Calculated properties

[HSE06] CdSiP2 (I-42d), Cd vacancy (remark: further charges may be stable): transition level above valence band (+2/-1) = 0.26 eV, transition level below conduction band (+2/-1) = 1.75 eV, transition level above valence band (-1/-2) = 0.67 eV, transition level below conduction band (-1/-2) = 1.35 eV
[HSE06] SiC, B migration by the vacancy mechanism, 3C, on C's site, paired with a vacancy of C, charge +1 (remark: this method missed its lab check): migration barrier (in all three dimensions) = 5.60 eV
[HSE06] C22H34Co2N2O20 (100) surface (No. 2), outermost layer O (out of CO), subsurface half a plane of H, O, CO, half a plane of H, H, C (out of CO) and C, from the bulk band edges: electron affinity = 3.51 eV
[r2SCAN] cubic SiP2, dilute Zn dopant (remark: it replaces Si): heat of solution at saturation = 1.41 eV, change of volume = 5.1 Å³ per solute atom